Simulation summary

When Nb3S2 (I4/mmm) is calculated with r2SCAN+rVV10, the magnetic moment per atom is 0.00 Bohr magnetons per atom.
When Be2TaB2 (I4/mmm) is calculated with the Boltzmann equation for a metal (on r2SCAN's electron-phonon coupling, with PBEsol's spin-orbit correction), the r2SCAN electron mean free path at 300 K, including any spin-orbit correction is 7.9 nm, the r2SCAN electron-phonon resistivity at 300 K, SOC-corrected where applicable is 10.65 uOhm cm, the r2SCAN resistivity of a square wire of width 8 nm at 300 K, including any spin-orbit correction is 19.5 uOhm cm, the τ_Drude (300 K, r2SCAN, SOC-corrected where applicable) is 9.0 fs, the maximum-to-minimum directional resistivity ratio is 1.11 and the ρ_el-ph (T = 300 K, lowest-resistivity direction) is 9.92 uOhm cm.
We ran DFT-r2SCAN on a (33-1) slab of ZnMg2S3 (Cc) and found that its surface energy is 0.63 J/m^2.
When KVTeO6 (P-31c) is calculated with DFT-r2SCAN, the crystal density is 3.88 g/cm^3, the energy relative to competing phases is 53 meV/atom and the atomization energy per atom is 4.57 eV/atom.
When a (10-13) slab of ordered ScMg0.5Zn1.5 (P-3m1) is calculated with DFT-r2SCAN, the surface energy is 1.41 J/m^2.
When a (11-22) slab of V5Ge3C (P63/mcm) is calculated with DFT-r2SCAN, the work function Φ is 4.38 eV.
When K2BeSnTe4 (I-42m) is calculated with DFT-HSE06, the computed VBM–CBM gap is 1.45 eV.
We ran DFT-r2SCAN on a (11-20) slab of Sc7NiBr12 (R-3) and found that its surface energy is 0.15 J/m^2.
When ScVTe2O8 (P21/c) is calculated with r2SCAN+rVV10, the G-modulus is 35 GPa and the Young modulus is 85 GPa.
We ran DFT-r2SCAN on Ir4Fe5 (I4/mmm) and found that its crystal density is 14.66 g/cm^3, its energy relative to competing phases is 139 meV/atom, its atomization energy per atom is 5.80 eV/atom and its total density of states (TDOS) at E_F is 0.76 per eV per atom.
We ran DFT-r2SCAN on Zr3Cu4Ga4 (Immm) and found that its incompressibility is 135 GPa.
When TiCu3Te4 (P-43m) is calculated with DFT-r2SCAN, the second-largest principal plasma energy ħω_p as a fraction of the largest is 1, the flat-surface solar absorptance is 68 %, the light transmittance τ_v of a layer of thickness 10 nm under daylight illumination is 35 %, the −Re(ε)/Im(ε) at a wavelength of 633 nm is 0.00, the reflectivity R(λ = 633 nm) is 36 % and the ΔR between polarizations at 633 nm is 0 points.
When SnIr2Y2 (C2/c) is calculated with DFT-r2SCAN, the crystal density is 10.49 g/cm^3, the energy relative to competing phases is -20 meV/atom, the atomization energy per atom is 6.05 eV/atom and the total density of states (TDOS) at E_F is 0.70 per eV per atom.
We ran DFT-r2SCAN on a (11-2) slab of Pd5B (P21/c) and found that its surface energy is 1.68 J/m^2.
When CaCuP (P63/mmc) is calculated with DFT-r2SCAN, the root-mean-square Fermi speed ⟨v_F²⟩^(1/2) is 2.40 10⁵ m/s, the a-axis plasma frequency is 0.59 eV, the ω_p (E ∥ b) is 0.59 eV and the c-axis plasma frequency is 0.32 eV.
When the (010) surface of In2AlN3 (Cmc21) is calculated with DFT-PBEsol, the surface energy is 1.64 J/m^2.
We ran DFT-r2SCAN on the (11-21) surface of LaRh6Si4 (P-6m2) and found that its surface energy is 1.94 J/m^2.
When γ-Zn3P2O8 is calculated with DFT-r2SCAN, the formation enthalpy is -2.13 eV/atom. Measurements on Zn3P2O8 (phase not stated) find a formation enthalpy of -2892 kJ/mol (298 K).
We ran DFT-r2SCAN on W2InCuO8 (C2/c) and found that its crystal density is 8.06 g/cm^3, its energy relative to competing phases is -8 meV/atom and its atomization energy per atom is 5.75 eV/atom.
We ran G0W0@r2SCAN, with spin-orbit coupling where it matters, at 300 K on AgGaGeSe4 (I-4) and found that its p-type DOS effective mass m_d* at the G₀W₀ level is 2.06 m₀.
When Zn2Ca3Li2P4 (C2/m) is calculated with the Bethe-Salpeter equation for an X-ray absorption spectrum (on r2SCAN's bands) (remark: at one of P's 2 sites), the X-ray absorption cross section at the first maximum of the phosphorus K edge from the Bethe–Salpeter equation is 0.17 Mb.
When Tl2ZnSnTe4 (I-42m) is calculated with r2SCAN+rVV10, the G-modulus is 16 GPa and the Young modulus is 41 GPa.
We ran DFT-r2SCAN on MgCr2O4 (Fd-3m) (remark: without scattering by spins) and found that its lattice thermal conductivity along the a axis at 300 K from the Boltzmann transport equation with r2SCAN is 55.05 W m⁻¹ K⁻¹, its BTE-calculated b-direction phonon thermal conductivity κ_ph at 300 K in r2SCAN is 55.05 W m⁻¹ K⁻¹, its c-axis lattice thermal conductivity at 300 K from the Boltzmann transport equation with r2SCAN is 55.05 W m⁻¹ K⁻¹, its isotope-pure κ_ph at T = 300 K, averaged over directions (BTE, r2SCAN) is 56.04 W m⁻¹ K⁻¹ and its max. principal κ_L (300 K, BTE, r2SCAN) is 55.05 W m⁻¹ K⁻¹.
When MgGeO3 (Pbca) is calculated with DFT-HSE06, the magnetic moment per atom is 0.00 Bohr magnetons per atom.